Computed values

PbPSe₃ (P2₁/c) | r²SCAN | theoretical least direct gap: 2.12 eV
AgAl3Te5 (Cc) | HSE | theoretical least direct gap: 2.22 eV
NbSiBr8 (C2/m) | HSE | theoretical least direct gap: 2.03 eV
PbThF₆ (P6̄) | HSE | theoretical least direct gap: 7.32 eV | density: 6.66 g/cm³ | energy above competing phases: 7 meV/atom
Ca2YSbO6 (C2/m) | r²SCANh | theoretical least direct gap: 5.62 eV | density: 4.87 g/cm³
magnesium metavanadate (MgV₂O₆) (I4/mmm) | r²SCAN | theoretical least direct gap: 3.38 eV
Mg₃SiTe (P4/nmm) | HSE | theoretical least direct gap: 1.31 eV
LiVO₂ (I4₁/a) | HSE | theoretical least direct gap: 2.86 eV | density: 4.20 g/cm³ [experimental value: LiVO2 (R-3m): density 4.4 g/cm³]
RbMg₂IO₆ (P3̄1m) | GGA-PBE | theoretical least direct gap: 3.07 eV
Li₂Hg₃S₄ (Cm) | HSE | theoretical least direct gap: 1.84 eV
Hg₂CdSe₂Cl₂ (P1), non-spin-polarized | GGA-PBE | theoretical least direct gap: 1.93 eV
LiSc2NbO6 (Pmn21) | HSE | theoretical least direct gap: 4.97 eV
TlCuTe (P4/nmm) | GGA-PBE | theoretical least direct gap: 0.87 eV
AgAs₂O₆ (C2/m) | HSE | theoretical least direct gap: 2.11 eV | density: 5.94 g/cm³
β-gallium oxide | r²SCAN | theoretical least direct gap: 3.05 eV [experimental value: smallest direct gap 4.9 eV (β, ARPES)]
Mn2Mo3O8 (R3m) | r²SCAN+U+rVV10 | theoretical least direct gap: 1.70 eV
Si₃As₂P (Amm2) | HSE | theoretical least direct gap: 2.08 eV
CsUF₄ (Pnma) | r²SCAN | theoretical least direct gap: 1.21 eV
Li7N2Cl (P-3m1) | HSE | theoretical least direct gap: 2.71 eV | density: 1.75 g/cm³
Li₂ZnO₂ (P3̄m1) | r²SCAN | theoretical least direct gap: 4.00 eV
Hg2ScAlF6 (Fm-3m) | r²SCAN | theoretical least direct gap: 1.10 eV
CsCuO₂ (Cmcm) | HSE | theoretical least direct gap: 3.28 eV
Tl₂Sn(BO₃)₂ (R3̄m) | HSE | theoretical least direct gap: 4.50 eV | density: 6.23 g/cm³ | energy above competing phases: 50 meV/atom
calcium sulfite (CaSO₃) (Pnma) | GGA-PBE | theoretical least direct gap: 4.58 eV